C2 Nb1 Ta1 [P4/mmm], in the unit cell of HfTaC2
functional: DFT-LDA
calculated energy band gap: 0.00 eV

Al1 O6 Sc2 Ti1 [P4/mmm]
functional: MACE-MPA-0 (machine-learned potential)
mean atomic volume: 10.7 A^3/atom

Mo2 Nb1 [I4/mmm]
functional: DFT (PBE)
compression modulus: 230 GPa

Zn8S2Se3Te3 [Pm], -4.5% biaxial strain in the (001) plane
functional: PBE0@PBE
calculated energy band gap: 1.74 eV

YAlSe3 [R32], -2% biaxial strain in the (0001) plane
functional: DFT (PBEsol)
a: 6.656 Å
unit-cell edge length c: 18.54 Å
ρ: 4.941 g/cc
nearest-neighbor distance averaged over all atoms: 2.608 Å
minimum first-shell coordination distance d_min of Al: 2.564 Å
largest Al–ligand distance in the first coordination shell: 2.601 Å

C5 Mo2 Ta3 [Immm], +2% biaxial strain parallel to (100)
functional: MACE-MPA-0 (machine-learned potential)
mean atomic volume: 11.2 A^3/atom

cubic LuCu5, -2% biaxial strain parallel to (001)
functional: DFT (PBEsol)
ρ: 10.17 g/cc
nearest-neighbor distance averaged over all atoms: 2.509 Å
minimum first-shell coordination distance d_min of Cu: 2.358 Å
largest Cu–ligand distance in the first coordination shell: 2.968 Å
strain along the (001) plane normal: 2.353 %

Al3 Nb1 O7 [Cmmm]
functional: SevenNet-0 (machine-learned potential)
remark: without LO-TO splitting
maximum zone-center phonon frequency (no LO-TO splitting): 1010 cm⁻¹

In3Al2NP4 [R3m]
functional: PET-OMat-S (machine-learned potential)
mean atomic volume: 22.0 A^3/atom

Al3P2As [P3m1]
functional: PBE+D3
compression modulus: 79 GPa

Ag1 H2 Li1 O2 [Pm]
functional: DFT (PBE)
remark: doubtful: the gap is so narrow that the bands may be crossed or inverted
calculated energy band gap: 0.08 eV

Mo2 N3 W1 [P6_3/mmc], pressurized to 5 GPa
functional: LAK
density of states within about 0.4 eV of the Fermi energy: 0.439 states/eV per atom

Ge1 Si1 Sn1 Te6 [Cc]
functional: r2SCAN meta-GGA
mean radius of the first coordination shell around the tellurium site: 2.592 Å

orthorhombic MgSiN2 [Pna21], -1.2% uniaxial strain along [010]
functional: PBE+D3
calculated energy band gap: 4.25 eV
measured: unstrained MgSiN2 (Pna21): band gap 5.6 eV (X-ray emission and absorption)

In4TeSe2S [R3m], -1.5% biaxial strain in the (0001) plane
functional: MACE-MPA-0+D3(BJ) (machine-learned potential)
mean atomic volume: 29.8 A^3/atom

Ge7 Sn1 [Pmm2]
functional: DFT (PBEsol)
density of states within about 0.2 eV of the Fermi energy: 0.034 states/eV per atom